r2SCAN+rVV10 predicts that a surface Ga atom (bonded to 3 N, and to O of the adsorbate; 0.1 Å above the adsorbate-free surface's top heavy atom) beside reacted EtOH (split into C2H5O (on Ga) and H (on N)) on clean GaN(10-10) slab (coverage = 1.01/nm2) (remark: other products may be lower) has a shortest bond length Ga-N of 1.94 Å, a longest bond length Ga-N of 1.96 Å and a bond length Ga-O (to the adsorbate) of 1.81 Å.